Computed values

amorphous InGaZnO4 cooled from the melt at 270 K/ps, O atom (bonded to 2 In, 1 Ga and 1 Zn; to 1 In, 1 Ga and 1 Zn without the defect; 3.91 Å from the defect) at interstitial H (charge -1; as a hydroxyl; nearest metals Ga at 2.3 Å, Ga at 2.3 Å, Zn at 2.4 Å, Zn at 2.5 Å and In at 3.2 Å) / DFT (r2SCAN) (remark: such values missed their lab check; a learned potential made the glass; metals trap two of the electrons, and in HSE06 such forms are almost never as stable as charge +1; includes a lasting rearrangement of the glass) / ¹⁷O C_Q 2.84 MHz / quadrupole asymmetry parameter η 0.84
bond scission of adsorbed CCCCHO that gives CCCCO* and H* on molybdenum (110) / rev-vdW-DF2 (remark: not checked against measurements) / reaction energy for separately adsorbed reactants and products 0.35 eV
gas-phase reaction e + BF2Cl → BFCl + F⁺ + 2e / PBE0-D3(BJ)//ωB97X-D3(BJ) (remark: not checked against measurements) / Eth (thermochemical, 0 K) 24.47 eV
reaction Ir(CH3C(O)CHC(CH2)O)(acac)2* → Ir(acac)2* + CH3C(O)CHC(CH2)O* on Si-terminated IrSi(011) (axes b < a < c), acac: acetylacetonate / RPBE//rev-vdW-DF2 (remark: the barrier may be too low, as DFT didn't follow the whole path; DFT didn't follow the whole path) / activation energy (Ea) relative to the adsorbed reactant state 1.40 eV
B19 AuCd / DFT (r2SCAN) (remark: not checked against measurements) / Au s-state weight in the summed PDOS at EF 24 % / percentage Au p character of the projected density of states at the Fermi level 22 % / Au d-orbital share of the PDOS at EF 11 % / Cd s-state weight in the summed PDOS at EF 21 % / percentage Cd p character of the projected density of states at the Fermi level 21 % / Cd d-orbital share of the PDOS at EF 1 %
cubic SrTiO3 in Pm-3m, P on O's site / DD-RSH-CAM (remark: this method missed its lab check) / trap level Et − Ev (3+/1−) 3.28 eV / trap depth Ec − Et (3+/1−) 0.99 eV
monoclinic P21/c Hf0.5Zr0.5O2 with 6.25% cation-site Co doping and 3.12% of O sites vacant for charge compensation, zero external stress, random alloy modelled by one Hf15Zr15Co2O62 SQS / r2SCAN+rVV10 / direction-averaged clamped-strain static permittivity 17.9 / minimum principal value of the static relative permittivity tensor at fixed strain 15.1 / intermediate principal value of the clamped static dielectric tensor 18.9 / highest principal component of the static clamped-strain permittivity 19.8
clean Cu(100) single-crystal surface, ordered monolayer of the thiol C8H18S (R-SH → RS* + ½ H2, R = octyl), areal density 4.51 nm⁻², 2-molecule supercell / rev-vdW-DF2 (remark: not checked against measurements; without the metal adatoms that real thiolates bind) / energy change per molecule on reaction of the gas with the uncoated surface (negative if energy is released) -2.01 eV / monolayer formation energy per unit area from the uncoated surface and the gas (negative if favourable) -9.1 eV/nm²